[DFT (r2SCAN)] 4H-SiC (P63mc) at a substitutional Ga doping level of 3.8×10²⁰/cm³ (0.781% of Si lattice sites), neutral dopants periodically arranged on hexagonal sites (4 C neighbors, symmetry 3m), undoped lattice constants from r2SCAN, SOC omitted (remark: not checked against measurements; another form is close in energy, and other methods may prefer it): doping-induced shift of the lowest VBM-derived level = -0.134 eV, VBM spectral weight (lowest split component) = 24 %, energy of the second-lowest VBM-derived level in the doped crystal relative to the undoped VBM = 0.083 eV, spectral weight of the second-lowest sublevel of the split valence band edge = 73 %
[LAK on r2SCAN geometries] InP:Si (F-43m, N_Si = 7.3×10²⁰ cm⁻³, 3.7% of P sites), ordered neutral dopants, r2SCAN+rVV10 lattice parameters of the pristine host, spin-orbit coupling neglected (remark: not checked against measurements): doping-induced shift of the lowest VBM-derived level = -0.345 eV, VBM spectral weight (lowest split component) = 21 %, energy of the second-lowest VBM-derived level in the doped crystal relative to the undoped VBM = 0.211 eV, spectral weight of the second-lowest sublevel of the split valence band edge = 78 %
[LAK on r2SCAN geometries] Tl-doped SiGe (F-43m, 7.3×10²⁰ cm⁻³, 3.12% of Ge sites substituted), ordered alloy, neutral dopants in a periodic supercell, undoped r2SCAN lattice parameters, without SOC (remark: not checked against measurements): doping-induced shift of the lowest VBM-derived level = -0.724 eV, VBM spectral weight (lowest split component) = 13 %, energy of the second-lowest VBM-derived level in the doped crystal relative to the undoped VBM = 0.211 eV, spectral weight of the second-lowest sublevel of the split valence band edge = 85 %
[HSE06 on r2SCAN geometries] 4H-SiC (P63mc) at a substitutional Ga doping level of 7.6×10²⁰/cm³ (1.56% of C lattice sites), neutral dopants periodically arranged on hexagonal sites (4 Si neighbors, symmetry 3m), undoped lattice constants from r2SCAN, SOC omitted (remark: not checked against measurements; another form is close in energy, and other methods may prefer it): shift due to doping of the lowest-energy majority-spin level arising from the splitting of the valence band maximum (VBM) = -0.136 eV, spectral weight of the lowest component of the split valence band maximum in the majority-spin channel = 79 %, shift due to doping of the second-lowest majority-spin level arising from the splitting of the valence band maximum (VBM) = 0.964 eV, majority-spin spectral weight of the second-lowest level of the split valence band edge = 17 %
[DFT (r2SCAN)] 1.56 at.% N-substituted Si (Fd-3m, impurity density 7.7×10²⁰ cm⁻³), periodic doping, neutral charge state, lattice vectors held at pristine r2SCAN values, 3m symmetry at the dopant, SOC off (remark: not checked against measurements; another form is close in energy, and other methods may prefer it): dopant-induced shift ΔE of the lowest-lying sublevel of the minority-spin valence-band edge = -0.059 eV, spectral weight of the lowest VBM-derived level (minority spin) = 61 %, dopant-induced shift ΔE of the second-lowest sublevel of the minority-spin valence-band edge = 0.006 eV, spectral weight of the next-to-lowest minority-spin level formed by the splitting of the top of the valence band = 28 %
[DFT (r2SCAN)] N-site-doped GaN (P63mc, [Si]/([Si]+[N]) = 2.78%, N_Si = 1.2×10²¹ cm⁻³), neutral dopants on a regular lattice, r2SCAN cell of the dopant-free crystal, SOC off (remark: not checked against measurements; the valence band edge is ill-defined): shift due to doping of the lowest-energy majority-spin level arising from the splitting of the valence band maximum (VBM) = -0.135 eV, spectral weight of the lowest component of the split valence band maximum in the majority-spin channel = 73 %, shift due to doping of the second-lowest majority-spin level arising from the splitting of the valence band maximum (VBM) = 0.959 eV, majority-spin spectral weight of the second-lowest level of the split valence band edge = 20 %
[HSE06 on r2SCAN geometries] GaN (P63mc) with Ge on 2.78% of the N sites (1.2×10²¹ cm⁻³), periodic array of neutral dopants, at the undoped r2SCAN lattice, no spin-orbit coupling (remark: not checked against measurements): shift due to doping of the lowest-energy majority-spin level arising from the splitting of the valence band maximum (VBM) = -0.135 eV, spectral weight of the lowest component of the split valence band maximum in the majority-spin channel = 76 %, shift due to doping of the second-lowest majority-spin level arising from the splitting of the valence band maximum (VBM) = 1.184 eV, majority-spin spectral weight of the second-lowest level of the split valence band edge = 17 %
[TASK on r2SCAN geometries] In-doped Si3Ge (P-4m2, 1.56% of Ge sites substituted, 1.9×10²⁰ cm⁻³), neutral dopants arranged periodically in an ordered alloy, fixed undoped r2SCAN cell, without spin-orbit interaction (remark: not checked against measurements): doping-induced shift of the lowest VBM-derived level = -0.226 eV, VBM spectral weight (lowest split component) = 15 %, energy of the second-lowest VBM-derived level in the doped crystal relative to the undoped VBM = 0.080 eV, spectral weight of the second-lowest sublevel of the split valence band edge = 84 %
[LAK on r2SCAN geometries] 4H polytype of SiC (P6₃mc) with bismuth substituted for 2.78% of its carbon atoms (1.3×10²¹ dopants per cm³), neutral dopants periodically arranged on hexagonal sites (4 Si neighbors, symmetry 3m), undoped lattice constants from r2SCAN, SOC omitted (remark: not checked against measurements; another form is close in energy, and other methods may prefer it; its carriers are neither clearly free nor bound; the valence band edge is ill-defined): shift due to doping of the lowest-energy majority-spin level arising from the splitting of the valence band maximum (VBM) = -0.250 eV, spectral weight of the lowest component of the split valence band maximum in the majority-spin channel = 70 %, shift due to doping of the second-lowest majority-spin level arising from the splitting of the valence band maximum (VBM) = 1.004 eV, majority-spin spectral weight of the second-lowest level of the split valence band edge = 24 %
[TASK on r2SCAN geometries] 4H-SiC (P63mc) with Ga on 2.08% of the C sites (1.0×10²¹ cm⁻³), periodic array of neutral dopants, site beside 4 Si (hexagonal), at the undoped r2SCAN lattice, site symmetry 3m, no spin-orbit coupling (remark: not checked against measurements; another form is close in energy, and other methods may prefer it; the valence band edge is ill-defined): shift due to doping of the lowest-energy majority-spin level arising from the splitting of the valence band maximum (VBM) = -0.223 eV, spectral weight of the lowest component of the split valence band maximum in the majority-spin channel = 67 %, shift due to doping of the second-lowest majority-spin level arising from the splitting of the valence band maximum (VBM) = 0.850 eV, majority-spin spectral weight of the second-lowest level of the split valence band edge = 27 %
[HSE06 on r2SCAN+rVV10 geometries] hexagonal MoS2 (2H, P63/mmc) with 12.5% V occupancy of the Mo site (2.3×10²¹ V atoms/cm³), layered crystal in bulk form, neutral dopant superlattice, r2SCAN+rVV10 cell parameters of the undoped host, SOC excluded (remark: not checked against measurements): doping-induced shift of the lowest VBM-derived level = -0.808 eV, VBM spectral weight (lowest split component) = 10 %, energy of the second-lowest VBM-derived level in the doped crystal relative to the undoped VBM = 0.365 eV, spectral weight of the second-lowest sublevel of the split valence band edge = 90 %
[DFT (r2SCAN)] 3C-SiC (F-43m) with Al on 3.12% of the C sites (1.5×10²¹ cm⁻³), periodic array of neutral dopants, at the undoped r2SCAN lattice, no spin-orbit coupling (remark: not checked against measurements; the valence band edge is ill-defined): shift due to doping of the lowest-energy majority-spin level arising from the splitting of the valence band maximum (VBM) = -0.295 eV, spectral weight of the lowest component of the split valence band maximum in the majority-spin channel = 74 %, shift due to doping of the second-lowest majority-spin level arising from the splitting of the valence band maximum (VBM) = 1.183 eV, majority-spin spectral weight of the second-lowest level of the split valence band edge = 22 %
[DFT (r2SCAN)] SiGe:In (F-43m, N_In = 3.7×10²⁰ cm⁻³, 1.56% of Si sites), neutral dopants arranged periodically in an ordered alloy, fixed undoped r2SCAN cell, without spin-orbit interaction (remark: not checked against measurements): doping-induced shift of the lowest VBM-derived level = -0.463 eV, VBM spectral weight (lowest split component) = 12 %, energy of the second-lowest VBM-derived level in the doped crystal relative to the undoped VBM = 0.111 eV, spectral weight of the second-lowest sublevel of the split valence band edge = 87 %
[DFT (r2SCAN)] SiGe (F-43m) with N on 6.25% of the Ge sites (1.5×10²¹ cm⁻³), ordered alloy, periodic array of neutral dopants, at the undoped r2SCAN lattice, site symmetry 3m, no spin-orbit coupling (remark: not checked against measurements; another form is close in energy, and other methods may prefer it): dopant-induced shift ΔE of the lowest-lying sublevel of the minority-spin valence-band edge = -0.153 eV, spectral weight of the lowest VBM-derived level (minority spin) = 54 %, dopant-induced shift ΔE of the second-lowest sublevel of the minority-spin valence-band edge = -0.071 eV, spectral weight of the next-to-lowest minority-spin level formed by the splitting of the top of the valence band = 22 %
[LAK on r2SCAN geometries] Zn-site-doped ZnO (P63mc, [Hf]/([Hf]+[Zn]) = 6.25%, N_Hf = 2.6×10²¹ cm⁻³), neutral dopants on a regular lattice, r2SCAN cell of the dopant-free crystal, SOC off (remark: not checked against measurements): doping-induced shift of the lowest VBM-derived level = -0.629 eV, VBM spectral weight (lowest split component) = 10 %, energy of the second-lowest VBM-derived level in the doped crystal relative to the undoped VBM = 0.045 eV, spectral weight of the second-lowest sublevel of the split valence band edge = 67 %
[r2SCAN on r2SCAN+rVV10 geometries] hexagonal WS2 (2H, P63/mmc) with 6.25% P occupancy of the S site (2.3×10²¹ P atoms/cm³), layered crystal in bulk form, neutral dopant superlattice, r2SCAN+rVV10 cell parameters of the undoped host, SOC excluded (remark: not checked against measurements): doping-induced shift of the lowest VBM-derived level = -0.808 eV, VBM spectral weight (lowest split component) = 11 %, energy of the second-lowest VBM-derived level in the doped crystal relative to the undoped VBM = 0.273 eV, spectral weight of the second-lowest sublevel of the split valence band edge = 88 %
[HSE06 on r2SCAN geometries] monoclinic β polymorph of Ga2O3 (C2/m) with Ga-site La doping (site fraction 8.33%, dopant density 3.2×10²¹/cm³), ordered neutral dopants, site CN = 6 (O neighbors), undoped-host lattice (r2SCAN), w/o SOC (remark: not checked against measurements): doping-induced shift of the lowest VBM-derived level = -0.063 eV, VBM spectral weight (lowest split component) = 63 %, energy of the second-lowest VBM-derived level in the doped crystal relative to the undoped VBM = 0.030 eV, spectral weight of the second-lowest sublevel of the split valence band edge = 10 %
[HSE06 on r2SCAN geometries] In2O3 in the Ia-3 structure with 3.12% substitution of In by Ta (9.5×10²⁰ cm⁻³), uncharged dopants in a regular array, each next to 6 oxygen atoms, r2SCAN lattice as before doping, point symmetry 2 at the dopant, SOC ignored (remark: not checked against measurements; another form is close in energy, and other methods may prefer it): doping-induced shift of the lowest VBM-derived level = -0.301 eV, VBM spectral weight (lowest split component) = 8 %, energy of the second-lowest VBM-derived level in the doped crystal relative to the undoped VBM = -0.061 eV, spectral weight of the second-lowest sublevel of the split valence band edge = 82 %
[HSE06 on r2SCAN+rVV10 geometries] hexagonal MoSe2 (2H, P63/mmc) with 12.5% Nb occupancy of the Mo site (2.0×10²¹ Nb atoms/cm³), layered crystal in bulk form, neutral dopant superlattice, r2SCAN+rVV10 cell parameters of the undoped host, SOC excluded (remark: not checked against measurements): dopant-induced shift ΔE of the lowest-lying sublevel of the minority-spin valence-band edge = -0.759 eV, spectral weight of the lowest VBM-derived level (minority spin) = 8 %, dopant-induced shift ΔE of the second-lowest sublevel of the minority-spin valence-band edge = 0.337 eV, spectral weight of the next-to-lowest minority-spin level formed by the splitting of the top of the valence band = 90 %
[HSE06 on r2SCAN geometries] 3C-SiC:As (F-43m, [As] = 1.8×10²¹ cm⁻³, 3.7% of C sites), neutral dopants on a regular lattice, r2SCAN cell of the dopant-free crystal, SOC off (remark: not checked against measurements): doping-induced shift of the lowest VBM-derived level = -0.512 eV, VBM spectral weight (lowest split component) = 18 %, energy of the second-lowest VBM-derived level in the doped crystal relative to the undoped VBM = 0.139 eV, spectral weight of the second-lowest sublevel of the split valence band edge = 80 %
[LAK on r2SCAN geometries] 1.56 at.% In-substituted Si (Fd-3m, impurity density 7.7×10²⁰ cm⁻³), neutral dopants on a regular lattice, r2SCAN cell of the dopant-free crystal, SOC off (remark: not checked against measurements): doping-induced shift of the lowest VBM-derived level = -0.613 eV, VBM spectral weight (lowest split component) = 18 %, energy of the second-lowest VBM-derived level in the doped crystal relative to the undoped VBM = 0.222 eV, spectral weight of the second-lowest sublevel of the split valence band edge = 81 %
[LAK on r2SCAN geometries] 4H-SiC (P63mc) with Ge on 2.08% of the C sites (1.0×10²¹ cm⁻³), periodic array of neutral dopants, site beside 4 Si (quasi-cubic), at the undoped r2SCAN lattice, site symmetry 3m, no spin-orbit coupling (remark: not checked against measurements; another form is close in energy, and other methods may prefer it): doping-induced shift of the lowest VBM-derived level = -0.294 eV, VBM spectral weight (lowest split component) = 44 %, energy of the second-lowest VBM-derived level in the doped crystal relative to the undoped VBM = 0.361 eV, spectral weight of the second-lowest sublevel of the split valence band edge = 51 %
[TASK on r2SCAN geometries] SiGe:In (F-43m, N_In = 8.7×10²⁰ cm⁻³, 3.7% of Si sites), neutral dopants arranged periodically in an ordered alloy, fixed undoped r2SCAN cell, without spin-orbit interaction (remark: not checked against measurements): doping-induced shift of the lowest VBM-derived level = -0.644 eV, VBM spectral weight (lowest split component) = 17 %, energy of the second-lowest VBM-derived level in the doped crystal relative to the undoped VBM = 0.258 eV, spectral weight of the second-lowest sublevel of the split valence band edge = 81 %
[LAK on r2SCAN geometries] 1.56 at.% Tl-substituted Ge (Fd-3m, impurity density 6.8×10²⁰ cm⁻³), periodic charge-neutral doping, pristine r2SCAN lattice constants, SOC not included, using the L-valley conduction band edge (remark: not checked against measurements): doping-induced shift of the lowest VBM-derived level = -0.821 eV, VBM spectral weight (lowest split component) = 9 %, energy of the second-lowest VBM-derived level in the doped crystal relative to the undoped VBM = 0.180 eV, spectral weight of the second-lowest sublevel of the split valence band edge = 89 %